DFT results

| crystal | space group | system | functional | remark | result | experiment |
|---|---|---|---|---|---|---|
| Sr3Ru2O7 | I4/mmm | -1% [100] uniaxial strain | MACE-MPA-0 (machine-learned potential) | - | elastic strain energy 0.478 meV atom⁻¹; uniaxial stress (+ tensile, − compressive) -1.143 GPa | - |
| SnZn3O4 | Cm | - | DFT-LDA | - | effective mass of electrons 0.63 m_0 | - |
| InS | P-6m2 | (0001) in-plane biaxial strain of +3% | DFT-LDA | - | minimum optical phonon frequency ω_min at the Γ point (imaginary modes negative) 26.97 cm^-1 | - |
| KCdSb | P4/nmm | (001) in-plane biaxial strain of -1% | r2SCAN meta-GGA | doubtful: the k-mesh, or the interpolation on it, may be too coarse | minimum optical phonon frequency ω_min at the Γ point (imaginary modes negative) -35.48 cm^-1 | - |
| PtSe2 | - | atomically thin sheet, -0.75% in-plane biaxial strain | GFN1-xTB (tight binding) | - | elastic strain energy 0.937 meV atom⁻¹; average in-plane stress (tensile positive) -0.516 N/m | - |
| α-PbF2 | Pnma | +2.4% biaxial strain in the (001) plane | PBE0@PBE | - | computed min. direct gap 6.554 eV | unstrained PbF2 (CaF2 type, Fm-3m): band gap = 5.0 eV (approximate) |
| BiSbSe3 | Cm | - | r²SCAN+D3(BJ) | - | harmonic average of the effective mass of holes over crystal directions 0.261 m_0 | - |
| BaFe2SnO6 | P4/mmm | - | GGA-PBEsol | - | formation energy from the elements -1.61 eV/atom | - |
| Ga3Al2As3Sb2 | I-4m2 | pressurized to 6 GPa | CHGNet 0.3.0+D3(BJ) (machine-learned potential) | doubtful: it relaxed to a cell whose proportions differ from the given one's by over 8%; without LO-TO splitting | highest-frequency Γ mode without LO–TO splitting 333 cm^-1 | - |
| WGe2 | I4/mmm | -0.75% uniaxial strain along [001] | GGA-PBEsol | - | density of states within about 0.2 eV of the Fermi energy 0.268 states/eV per atom; avg. Fermi velocity v_F 4.562 10⁵ m/s; elastic strain energy 0.895 meV atom⁻¹; uniaxial stress (+ tensile, − compressive) -2.671 GPa | - |
| WTiO4 | Cmmm | - | DFT-LDA | - | V/N 10.5 Å³/atom | - |
| CeOTe | P3m1 | +1.6% (11-20) biaxial strain, out-of-plane dimension fixed | GGA-PBE | - | net spin moment 0.02 μB/atom | - |
| zinc-blende InAs | F-43m | - | PET-MAD-S 1.6 (machine-learned potential) | - | B_0 55 GPa | bulk modulus = 58 GPa (300 K) |
| SnSi2Ge3 | Imm2 | (001) in-plane biaxial strain of -1.2% | GGA-PBE | - | V/N 24.0 Å³/atom | - |
| CdHgIn2Al2O8 | Pm | -2.4% (001) biaxial strain, out-of-plane dimension fixed | AM05 | - | computed VBM–CBM gap 0.64 eV | - |
| InGa2AlSb4 | Pmm2 | -2.4% (001) biaxial strain, out-of-plane dimension fixed | r2SCAN meta-GGA | - | ⟨d_NN⟩ 2.645 angstrom; min. Ga–1NN distance 2.623 angstrom; d_max from Ga to its first coordination shell 2.632 angstrom | - |